We ran HSE06 on r2SCAN geometries on a Ga atom (bonded to 4 O; to 5 O without the defect; 3.89 Å from the defect) at interstitial H (charge -1; as H on metal; nearest metals Ga at 1.6 Å, Ga at 2.3 Å, Ga at 2.6 Å, Ga at 2.7 Å and Ga at 3.1 Å) in non-crystalline Ga2O3 (remark: such values missed their lab check; a learned potential made the glass; usually not the lowest form at this charge; includes a lasting rearrangement of the glass) and found that its ⁷¹Ga quadrupole coupling constant (C_Q) is -17.8 MHz.
We ran harmonic transition-state theory on rev-vdW-DF2 on the reaction Si2* → 2 Si* on Si-terminated PtSi(011) (axes b < a < c) (remark: this method missed its lab check on barriers) and found that its log10 of the forward rate coefficient in s⁻¹ at 200 °C is 6.9, its log10 of the forward rate coefficient in s⁻¹ at 300 °C is 8.0, its log10 of the forward rate coefficient in s⁻¹ at 400 °C is 8.7 and its log10 of the reverse rate constant in s⁻¹ at 300 °C, per site at unit coverages is 10.1.
We ran r2SCAN meta-GGA on an O atom (bonded to 3 In; 3.48 Å from the defect) at interstitial H (charge -1; as H on metal; nearest metals Ga at 1.6 Å, In at 2.2 Å, Ga at 3.0 Å, Zn at 3.0 Å and Ga at 3.3 Å) in a-InGaZnO (In:Ga:Zn = 2:3:1) (remark: not checked against measurements; a learned potential made the glass; usually not the lowest form at this charge; includes a lasting rearrangement of the glass; without the cell's charged background, about 0.2 eV higher per unit of positive charge; with the core hole its sign may differ) and found that its initial-state O 1s core-level shift (CLS) from the mean O binding energy in the defect-free film is -0.87 eV and its initial-state contribution to the O 1s binding energy shift, referenced to the same atom with no defect present is -0.14 eV.
When rutile TiO2 with 2 Al_Ti and 1 V_O per 8-f.u. cell (one quasirandom arrangement, zero-stress geometry, space group Cm (No. 8), ideal rutile axis convention a ≤ b, one domain, strain clamped, 0 K) is calculated with r2SCAN+rVV10 with PBEsol's Born charges and ε∞ (remark: this method missed its lab check; undoped rutile TiO2 comes out much too soft), the mean static dielectric constant ε0 is 40.4, the εs along a is 43.6, the zero-frequency dielectric constant for E ∥ b is 43.6 and the εc(0) is 34.0.
When gaseous RuHF (name: fluorohydridoruthenium) is calculated with B2GP-PLYP-D3(BJ)//ωB97X-D3(BJ) (remark: the singlet is spin-contaminated, so the true gap may differ much; a ground state's spin is unsure), the electronic energy of the singlet state with respect to the quintet state is 0.65 eV.
When polar orthorhombic (Pca21) Hf0.5Zr0.5O2 with Ti on 6.25% of the cation sites (Hf15Zr15Ti2O64 SQS (one configuration), (111) film strained biaxially by -2%, collective polarization reversal, o-t-o path) is calculated with r2SCAN+rVV10, the mean anion travel with respect to the cation sublattice is 0.597 Å and the mean effective charge of an anion over its switching displacement is -1.97 e.
We ran HSE06 ΔSCF on r2SCAN geometries on C on N's site next to Ge on Al's site in wurtzite AlN (P63mc) (charge 0, atom: C with 1 Ge at 1.85 Å and 3 Al at 1.92 to 1.94 Å, part of the defect) (remark: such values missed their lab check) and found that its C 1s core-level binding energy shift relative to substitutional C on the N site in charge state -1 is 1.47 eV.
We ran rev-vdW-DF2 on C2H5-precovered Mo(110) (3.6 C2H5 per nm²) with adsorbed MoCl5 (in-plane cell area 1.12 nm²) (remark: the layer rearranges into a higher form than its reference, and a lower one may exist; it may split as it lands) and found that its shortest bond from adsorbate Mo to surface Mo is 2.59 Å, its shortest Cl-Mo distance (adsorbate Cl, surface Mo) is 2.43 Å and its d_max(Mo-Cl) within the adsorbate is 2.61 Å.
When the tungsten interstitial in 4H-SiC (P6_3mc) (4H polytype, charge +1, spin 1/2, about C3v symmetry, nucleus: Si with 4 C at 1.77 to 2.05 Å and 1 W at 2.21 Å, 2.21 Å from the atom with the most spin, mean of 3 alike) is calculated with PBEsol on HSE06 geometries, the atomic spin population (Voronoi partitioning) is 0.023 electrons.
When the gas-phase reaction [LuH3]2 → 2 LuH3 is calculated with a collision-limit estimate on r2SCAN-D4//PBE0-D3(BJ) (remark: not checked against measurements), the log₁₀ of the upper-bound high-pressure-limit rate coefficient in s⁻¹ at 200 °C is -12.1, the log₁₀ of the upper-bound high-pressure-limit rate coefficient in s⁻¹ at 300 °C is -6.6 and the log₁₀ of the upper-bound high-pressure-limit rate coefficient in s⁻¹ at 400 °C is -2.8.
We ran r2SCAN on HSE06 geometries on iron on the indium site in c-In2O3 (charge +2, spin 3/2, on the In site with 6 O at a mean 2.18 Å, about S6 symmetry, nucleus: In with 6 O at 2.17 to 2.23 Å, 5.07 Å from the atom with the most spin, mean of 6 alike) and found that its NQCC of ¹¹⁵In is 149 MHz and its atomic spin population (Voronoi partitioning) is 0.000 electrons.
When the reaction [C2H3O2]* + Hf(NEtMe)4 → NEtMe* + [C2H3O2]Hf(NEtMe)3 (Hf(NEtMe)4 = tetrakis(ethylmethylamido)hafnium) at a full inhibitor layer of acetic acid (bound by AcOH + NH2* → C2H3O2* + NH3; 4.3 per nm²), less one molecule per cell, on amorphous Si3N4 with 4.3 NH2 and 4.3 NH per nm² (1.16 nm² cell) is calculated with rev-vdW-DF2//r2SCAN+rVV10 (remark: not checked against measurements; crowded by its periodic images; from a constrained structure, not a true saddle; its edge-sharing tetrahedra may be unusually reactive; one patch of a glass that a learned potential made; the slab has a lower form), the activation barrier from the adsorbed state is 2.17 eV.